Calculated properties

cubic strontium molybdate(IV)
functional: r²SCAN
magnetic moment per atom: 0.00 μB per atom

magnesium nickel oxide (Mg4Ni3O8) [I4/mmm]
functional: r2SCAN+U+rVV10
theoretical minimum direct band gap: 1.88 eV

LiSr2Be2AlO6 [P-3m1]
functional: r²SCAN
theoretical density: 4.15 g/cm³
formation energy with respect to competing phases: 142 meV per atom
E_coh: 5.63 eV/atom

vanadium molybdenum carbide (V4MoC4) [I4/m]
functional: r²SCAN
cell volume per atom: 10.0 Å³/atom